Task: estimate the PET-OMat-S (machine-learned potential) result for Ni_Sn⁰ (10-fold site) in NiPtSn2Zr2 in R3m (24-atom cell, μi = μi(pure element)).
Answer: formation energy E_f 2.80 eV

Task: estimate the PBE result for Sn_Ta in ordered LiTa0.5Nb0.5O3 in R-3 (site fraction 1/4).
Answer: lattice constant a 5.216 Å, lattice parameter c 13.96 Å, average of the 6 shortest interatomic distances from the doping site 2.073 Å and change in cell volume per atom 1.009 %

Task: estimate the PBEsol result for BiFe4Sb3V4 in P-43m.
Answer: average volume per atom 15.9 Å3/atom

Q: What does PBE give for IPZn2 (11-20) in R3m (8.1 Å thick)?
A: The ionization energy is 5.43 eV.

Q: What does PBEsol give for Ta_Ti in NiSi2Ti in Pmmm (12.5% Ta doping, +1.5% biaxial strain in the (010) plane ({110} in the parent tetragonal cell))?
A: The lattice constant a is 3.547 Å, the lattice constant b is 3.705 Å, the lattice parameter c is 3.838 Å, the average of the 12 shortest interatomic distances from the doping site is 2.659 Å and the change in cell volume per atom is 0.392 %.

Q: What does LDA give for B_Si in C2SiTa in P63mc (site fraction 1/8)?
A: The electronic density of states near the Fermi level (within about 0.4 eV) is 0.333 states/eV per atom.

Task: estimate the PBE result for ordered InP0.2As0.4Sb0.4 (11-20) in R3m (8.9 Å thick).
Answer: calculated band gap 0.78 eV

Task: estimate the r²SCAN result for Al6LaY in P-6m2.
Answer: electronic density of states near the Fermi level (within about 0.4 eV) 0.293 states/eV per atom and ω_max(Γ) of the simulation cell 337.3 cm⁻¹